Simulation summary

In₅Bi₃ in I4/mcm by r2SCAN+rVV10 → ρ_calc 8.85 g/cm³, cohesive energy 2.58 eV/atom, density of states at the Fermi level 0.486 per eV per atom